a-InGaZnO₄ at a low density of 4.75 g/cm³, metal with a share of the trapped electrons at an O vacancy (charge 0)
functional: r2SCAN ΔSCF
remark: not checked against measurements; a learned potential made the glass; some sites aren't minima in HSE06; some sites include a lasting rearrangement of the glass
core-level In 3d binding-energy shift (relative to its element's mean in the defect-free film, highest of 32 sites where that is In): 0.32 eV
scatter (1σ) of the core-level In 3d binding-energy shift (over 32 sites where that is In): 0.34 eV
core-level In 3d binding-energy shift (relative to its element's mean in the defect-free film, mean over the 15 sites where it's bonded to 3 O): -0.17 eV
core-level In 3d binding-energy shift (relative to its element's mean in the defect-free film, mean over the 15 sites where it's bonded to 4 O): -0.30 eV

Ir(CO)₂(NO)⁻ formation through loss of neutral CO in DEA to gaseous Ir(CO)₃(NO)
functional: r2SCAN-D4//ωB97X-D3(BJ)
remark: not checked against measurements
thermochemical threshold energy at 0 K: -0.73 eV

gaseous Te(vinyl)Cl, name: chloro(vinyl)tellurium
functional: ωB97X-D3(BJ)
zero-point energy: 1.182 eV
lowest harmonic wavenumber: 107 cm-1
highest harmonic wavenumber: 3255 cm-1

Mo substituting for one Ni atom at a depth of 1.6 Å in Ni/Si-terminated NiSi(010), axes b < a < c
functional: RPBE on rescaled rev-vdW-DF2 geometries
remark: the same calculation in rev-vdW-DF2 missed its lab check on pure metals
substitution energy (Mo taken from solid Mo, Ni returned to ferromagnetic solid Ni): 1.04 eV
segregation energy (from the like site 5.0 Å deep, negative if this site is favored): -0.51 eV

β-Ga₂O₃, substitutional gold on the gallium site (AuGa), on the 4i site with 6 O neighbours at a mean 2.00 Å
functional: r²SCAN
remark: the spin is unsure
unpaired electrons (charge +2): 0.0
unpaired electrons (charge +1): 1
unpaired electrons (charge -1): 1
unpaired electrons (charge -2): 0.0
local moment on the Au atom (charge +1, in its PAW sphere): 0.37 μB
local moment on the Au atom (charge -1, in its PAW sphere): 0.55 μB

reaction GaHFCl(g) + e⁻ → GaHF⁺(g) + Cl(g) + 2e⁻
functional: ωB97M-V//ωB97X-D3(BJ)
remark: not checked against measurements
thermochemical threshold energy at 0 K: 12.24 eV

initially clean Ir(111) after adsorption of 1.3 S atoms per nm², reaction 1/2 S2(g) → S(surface), 0.76 nm² cell
functional: r2SCAN+rVV10
remark: this method missed its lab check
mean reaction energy (from zero up to this coverage): -3.34 eV

TaP [#109], freestanding nanowire (growth direction [110], diameter 0.41 nm), 4 atoms per repeat, as Ta2P2
functional: PBEsol on rescaled r2SCAN geometries
largest atomic magnetic moment: 0.59 μB
lowest atomic magnetic moment (negative if opposed to the largest): -0.58 μB
net sum of the atomic magnetic moments (per 4-atom cell): 0.01 μB

oxidative addition PtCl₂(CO)(g) + Si₂H₆(g) → Pt(SiH₃)₂Cl₂(CO)(g)
functional: transition-state theory with Eckart tunneling on ωB97M-V//ωB97X-D3(BJ)
remark: this method missed its lab check on rates; in ωB97M-V at 300 °C it's limited by collisions, so only an upper bound; overstated, as the saddle lies below the reactants; may be far slower at low pressure
log10 of the rate constant in cm³ molecule⁻¹ s⁻¹ (100 °C, high-pressure limit): -9.5
log10 of the rate constant in cm³ molecule⁻¹ s⁻¹ (200 °C, high-pressure limit): -9.5
log10 of the rate constant in cm³ molecule⁻¹ s⁻¹ (300 °C, high-pressure limit): -9.4
log10 of the rate constant in cm³ molecule⁻¹ s⁻¹ (400 °C, high-pressure limit): -9.5

disordered RuO₂ on Ru(0001) with an OH density of 3.8 nm⁻² (ruthenium native-oxide model), tricarbonyl(trimethylenemethane)ruthenium adsorbed on a full inhibitor layer of acetic acid (bound by AcOH + OH* → C2H3O2* + H2O; 3.8 per nm²), 1.57 nm² cell
functional: r2SCAN+rVV10
remark: not checked against measurements; one patch of a glass that a learned potential made
molecular adsorption energy (negative if bound): -0.87 eV

α-quartz SiO2 [P3221], Ge on Si's site next to interstitial H, charge -1, C1 symmetry, local vibrational mode: the 2nd highest of 2, a bend or wag of H across its bond to O, in a phonon gap
functional: r²SCAN
remark: the structure may be metastable in r2SCAN
share of the mode's kinetic energy (on the defect's H): 0.46
share of the mode's kinetic energy (on an O 0.98 Å from the defect's H): 0.29
share of the mode's kinetic energy (on a nearby Si): 0.14
angle of the motion from the c axis (for the defect's H): 68 degrees

pseudomorphic Pt film on Pd(100), 2 monolayers
functional: r2SCAN+rVV10
remark: the program warned about an electronic state; the slab's magnetism may be an artefact
work function: 5.86 eV
shortest distance from the first layer to substrate Pd: 2.76 Å
Bader charge per atom of the first layer: -0.01 e
magnitude of the top layer's Hirshfeld spin moment per atom: 0.34 μB
top layer's d-band centre relative to the Fermi level: -2.27 eV

Ti adatom on Cu(110)
functional: transition-state theory on r2SCAN+rVV10
remark: this method missed its lab check on barriers; the adatom is metastable, as it's lower once it enters or rearranges the surface; the prefactor is assumed, and may be tenfold off
rate per path of exchange with a surface atom (25 °C): 2.9e+07 s⁻¹
rate per path of exchange with a surface atom (100 °C): 2.9e+08 s⁻¹
rate per path of exchange with a surface atom (250 °C): 3.9e+09 s⁻¹
rate per path of exchange with a surface atom (400 °C): 1.7e+10 s⁻¹

clean monoclinic ZrO₂(1̄11), ordered monolayer of the carboxylic acid C3H6O2 (R-COOH → RCOO* + H*, R = ethyl, H* on a surface anion)
functional: BEEF-vdW on rev-vdW-DF2 geometries
remark: not checked against measurements; a small difference, which magnifies errors
reaction energy per added molecule (on going from 2.25 to 4.51 per nm², negative if favourable): -1.1 eV

amorphous In-Ga oxide (In:Ga = 3:1), Ga atom (bonded to 4 O; 3.00 Å from the defect) at interstitial H (charge -1; as a hydroxyl; nearest metals In at 2.6 Å, Ga at 2.8 Å, Ga at 2.8 Å, In at 2.9 Å and Ga at 3.0 Å)
functional: HSE06 on r2SCAN geometries
remark: such values missed their lab check; a learned potential made the glass; it may ionize in a larger cell; metals trap two of the electrons, and in HSE06 such forms are almost never as stable as charge +1
quadrupole coupling C_Q of ⁷¹Ga: 23.6 MHz

CdS [#216], 1/2[110](001) slip, between atomic planes 1.47 Å apart
functional: HSE06 on r2SCAN geometries
remark: not checked against measurements
unstable stacking fault energy (relaxed only along the normal): 1315 mJ/m²

MgO, substitutional titanium on the magnesium site (TiMg), charge +2, no free-carrier scattering, 1e20 defects/cm³
functional: PBEsol (partly with r2SCAN force constants) + T-matrix and Boltzmann transport
remark: the same calculation in r2SCAN missed its lab check on dopants that give free carriers; the defect's scattering is probably a little low
lattice thermal conductivity at 300 K (free paths limited by boundaries to 20 nm): 16.7 W/(m K)
lattice thermal conductivity at 300 K (free paths limited by boundaries to 100 nm): 26.1 W/(m K)
lattice thermal conductivity at 300 K (free paths limited by boundaries to 1000 nm): 35.1 W/(m K)

cyclo[CH(SiI₂)CHCHCHCH]/tetragonal MoSi₂(112) (Si-terminated)
functional: RPBE//rev-vdW-DF2
remark: the same calculation in rev-vdW-DF2 missed its lab check; the surface itself rearranges
formation energy (against HI(g), SiH4(g), CH4(g) and H2(g)): 4.68 eV

Pca2_1 Hf₀.₅Zr₀.₅O₂ (110) slab in vacuum (8 cation layers), polar axis c, Hf and Zr in alternate planes, with 3 × (O added as a peroxide) on each face per 37 Å² cell
functional: one-shot HSE06 on r2SCAN+rVV10 orbitals and geometries
remark: this method missed its lab check; the k-mesh can miss a band edge
ionisation energy (from the bulk band edge, face with the higher vacuum level): 9.90 eV
ionisation energy (from the bulk band edge, face with the lower vacuum level): 9.49 eV

aqueous conversion of [YF(H2O)7]²⁺ (dodecahedral, singlet) to [YF(H2O)6]²⁺ (pentagonal bipyramidal, singlet), balanced by liquid water
functional: ωB97M-V/SMD//B3LYP-D4 with no outer waters
remark: not checked against measurements
standard Gibbs energy change at 25 °C: 14.8 kJ/mol

SiGe (F-43m) with P on 3.12% of the Si sites (7.3×10²⁰ cm⁻³), ordered alloy, periodic array of neutral dopants, at the undoped r2SCAN lattice, no spin-orbit coupling
functional: LAK on r2SCAN geometries
remark: not checked against measurements
energy of the conduction valley at L relative to the band edge (undoped host): 0.451 eV
change on doping in the energy of the conduction valley at L relative to the band edge: -0.025 eV

amorphous 1:1:4 indium-gallium-zinc oxide, metal atom (of those within 4 Å) whose 1s level changes most at an O vacancy (charge +2)
functional: LAK on r2SCAN geometries
remark: such values missed their lab check, which had only other elements; a learned potential made the glass; some sites include a lasting rearrangement of the glass
size of the quadrupole coupling C_Q of ¹¹⁵In (mean over 4 sites where that is In): 256 MHz
size of the quadrupole coupling C_Q of ¹¹⁵In (lowest of 4 sites where that is In): 185 MHz
size of the quadrupole coupling C_Q of ¹¹⁵In (highest of 4 sites where that is In): 328 MHz
scatter (1σ) of the size of the quadrupole coupling C_Q of ¹¹⁵In (over 4 sites where that is In): 72 MHz

SiO₂ on the {0001} faces of 4H-SiC, C atom (bonded to 4 Si at 1.79 to 1.86 Å; 2.7 Å from the defect's centre; 1.6 Å into the 4H-SiC from the interface at the Si face (0001) of 4H-SiC) at interstitial H (charge 0; spin moment 1 μB; 0.6 Å into the amorphous SiO2 from the interface at the Si face (0001) of 4H-SiC) in a stack
functional: HSE
remark: one small model of the interface
intrinsic-atomic-orbital (IAO) charge of C (ground state): -1.09 e

gaseous WF, name: tungsten monofluoride
functional: ωB97M-V//ωB97X-D3(BJ)
change in the cation's energy on relaxing from the neutral's geometry: -0.21 eV
change in the anion's energy on relaxing from the neutral's geometry: -0.01 eV

electron-impact ion-pair formation from gas-phase NiHI giving NiH⁺ and I⁻
functional: B2GP-PLYP-D3(BJ)//ωB97X-D3(BJ)
remark: not checked against measurements
thermochemical threshold energy at 0 K: 7.81 eV

amorphous phase of HfSiO₄, one Kr atom
functional: r2SCAN on r2SCAN+rVV10 geometries
remark: not checked against measurements; a learned potential made the glass
solution energy at the lowest site (from the free gas, negative if bound, median over 5 cells): 0.11 eV

the gas-phase ion-pair formation e⁻ + WF3Cl2 → WF2Cl2⁺ + F⁻ + e⁻
functional: ωB97M-V//ωB97X-D3(BJ)
remark: not checked against measurements
thermochemical threshold energy at 0 K: 9.73 eV

Ta [#229], impurity-diffusion jump of one niobium atom into a neighboring tantalum vacancy, 2.86 Å jump with fractional vector 0.5, 0.5, 0.5
functional: LAK + a wind-force scattering model
remark: the same calculation in r2SCAN missed its lab check; its sign is often wrong in transition metals
electron-wind coefficient K, the wind's effective charge times the resistivity (negative if pushed along the electron flow) (current along the jump): 96 μΩ cm

clean Si0.5Ge0.5(001)-2×1, reaction PH3(g) → PH2* + H* (dissociative adsorption) at the two atoms of one dimer (bare Si and bare Si), 2.46 nm² cell
functional: transition-state theory on rev-vdW-DF2//r2SCAN+rVV10
remark: r2SCAN+rVV10 missed its lab check on barriers; one random arrangement of the alloy
log10 of the rate constant of crossing the barrier in s⁻¹ (from the adsorbed state, 800 °C): 8.9
log10 of the rate constant of crossing the barrier in s⁻¹ (from the adsorbed state, 1000 °C): 9.5

the gas-phase dissociative ionization e⁻ + Ti(SiH3)Cl3 → Ti(SiH3)Cl2 + Cl⁺ + 2 e⁻
functional: B2GP-PLYP-D3(BJ)//ωB97X-D3(BJ)
remark: not checked against measurements
thermochemical threshold energy at 0 K: 17.34 eV

AlCo [#221], freestanding (110) thin film (t = 1.4 nm), 7 atomic layers, 300 K, current along [1-10]
functional: RPBE on rescaled PBEsol geometries
remark: not checked against measurements
ballistic conductance per width (Fermi level shifted by -0.2 eV): 8.65 G₀/nm
ballistic conductance per width (Fermi level shifted by -0.1 eV): 8.03 G₀/nm
ballistic conductance per width (Fermi level shifted by +0.1 eV): 7.39 G₀/nm
ballistic conductance per width (Fermi level shifted by +0.2 eV): 10.3 G₀/nm

clean NiO(100) surface, reaction Ni* + Al(CH3)3(g) → [1 Al in Ni's place, with 1 CH3 adsorbed]* + Ni(CH3)2(g) at a top Ni atom (originally bonded to 5 O), 1.38 nm² cell
functional: RPBE//r2SCAN+rVV10
remark: not checked against measurements; another spin state is close in energy
reaction energy of the conversion: -0.96 eV